{"formula": "orthorhombic O3PbZr", "case": "point defect Ce(Zr)", "xc": "DD-RSH-CAM", "remark": "this charge state isn't settled", "distance from the Ce atom to its nearest neighbour, O (charge -3) [Å]": 2.25, "displacement of the Ce atom from the lattice site (charge -3) [Å]": 0.24}